{"formula": "second transition state in the aqueous cleavage of the Si-C bond of Si(OH)F2-CH2SiH3 (a cluster model of SiC or SiCO) by H3PO4", "case": "3 further explicit waters, etchant at 1 mol/L, associative path; at this point: Si-C breaks and 2 H transfers", "xc": "ωB97M-V/SMD//B3LYP-D4", "Si-C WBO (bond to leaving group)": 0.52, "IAO charge on the central Si atom [e]": 1.93, "intrinsic atomic orbital (IAO) charge of the departing carbon [e]": -1.10}